Simulation summary

Crystal	Symmetry	Theory	Formation enthalpy [eV/atom]
Li2Tl2HfSe4	P42/nnm	r2SCAN+rVV10	-1.1
thallium magnesium chloride Tl$_{2}$MgCl$_{4}$	No. 121	r2SCAN+rVV10	-1.6
lanthanum magnesium silicide LaMgSi	No. 62	r2SCAN	-0.6
potassium lead selenide KPb$_{3}$Se$_{4}$	No. 221	r2SCAN	-0.7
rubidium telluride Rb$_{2}$Te$_{3}$	No. 71	r2SCAN	-0.9
Pt$_{5}$SbTe$_{4}$	No. 160	r2SCAN	-0.4
intermetallic Ta$_{3}$WRe$_{4}$	No. 229	PBE	-0.3
Ca2Cd3Pb	P63/mmc	PBE	-0.3
Mg$_{8}$O$_{8}$S$_{3}$	No. 81	r2SCAN+rVV10	-2.5
cobalt fluoride Co$_{3}$F$_{8}$	No. 3	r2SCAN+U	-2.1
Fe(SO4)F	C2/c	r2SCAN+U+rVV10	-1.8
cerium yttrium scandium oxide CeYSc$_{2}$O$_{6}$	No. 26	r2SCAN+U	-3.9
W$_{5}$Ge$_{2}$B	No. 140	r2SCAN	0.1
Ge2NaO6Sc	C2/c	r2SCAN	-2.4
RbLaHf2O6	Pmc21	r2SCAN+rVV10	-3.6
Cu$_{6}$SI$_{4}$	No. 156	r2SCAN+D3	-0.1